DFT results

amorphous InGaZnO4 quenched at 270 K/ps, O atom (neighbours Zn at 1.91 Å (which has 5 O), Zn at 2.03 Å (3 O), In at 2.09 Å (5 O), Zn at 2.36 Å (5 O); 2.6 Å from the defect) at interstitial H (charge -1; as H on metal; nearest metals Zn at 1.6 Å, In at 1.8 Å, Zn at 3.0 Å, Ga at 3.2 Å and In at 3.3 Å)
functional: LAK ΔSCF on r2SCAN geometries
remark: not checked against measurements; a learned potential made the glass; usually not the lowest form at this charge; includes a lasting rearrangement of the glass; without the cell's charged background, about 0.2 eV higher per unit of positive charge
core-level O 1s binding-energy shift (relative to its element's mean in the defect-free film): -1.22 eV

amorphous In2O3, O atom (neighbours In at 2.04 Å (which has 4 O), In at 2.08 Å (6 O), In at 2.15 Å (5 O); 2.31 Å from the defect) at an O vacancy (charge 0; the missing O was bonded to 4 In; nearest metals In at 1.8 Å, In at 2.0 Å, In at 2.6 Å, In at 3.0 Å and In at 3.7 Å)
functional: r2SCAN ΔSCF
remark: not checked against measurements; a learned potential made the glass; it may ionize in a larger cell
core-level O 1s binding-energy shift (relative to its element's mean in the defect-free film): 0.33 eV